Simulation summary

1. CuNi2In (I-4m2, #119), on the lattice of PtNi2In: AM05 magnetization M 0.00 μB/atom
2. CeRhNiSnSb (P4/nmm, #129): DFT-PBEsol magnetization M 0.07 μB/atom
3. Bi2FeAlO6 (P4/mmm, #123): MS0 magnetization M 0.10 μB/atom
4. BaSr2FeO5 (Immm, #71), spins alternating (110) planes: WC (remark: doubtful) magnetization M 0.03 μB/atom
5. ZrMnO4 (P21/c, #14): LAK magnetization M 0.00 μB/atom
6. VFeAu4 (Cmmm): DFT (LDA) (remark: doubtful) magnetization M 0.00 μB/atom
7. CsInVCl6 (P312, #149), spins up-up-down-down: DFT-r2SCAN magnetization M 0.00 μB/atom
8. TiTaFeCo (F-43m, #216), -3% biaxial strain in the (001) plane, other dimensions held: r²SCAN+SOC magnetization M 0.45 μB/atom
9. TlNiScF6 (P312, #149): DFT-HSE06 magnetization M 0.22 μB/atom
10. Ti3Co5Al4 (Pmm2), +1.5% biaxial strain in the (010) plane: DFT-r2SCAN (remark: doubtful) magnetization M 0.17 μB/atom
11. Sc4WMn5 (P4/mmm, #123), spins alternating (100) planes: DFT-HSE06 magnetization M 0.00 μB/atom
12. Mn4Fe2GeSi (P-4m2), -3.6% biaxial strain in the (001) plane: DFT (LDA) magnetization M 0.54 μB/atom
13. Co3IrNi2 (P2/m): r²SCAN+rVV10 magnetization M 1.26 μB/atom
14. D019 WCo3 (P63/mmc), -0.8% biaxial strain in the (10-10) plane: DFT-PBEsol magnetization M 0.18 μB/atom
15. ZnNi5 (R32, #155): MS-B86bl magnetization M 0.43 μB/atom
16. Rh6CuNiAl4 (I4/mmm, #139), +1.2% biaxial strain in the (001) plane: DFT-PBEsol magnetization M 0.12 μB/atom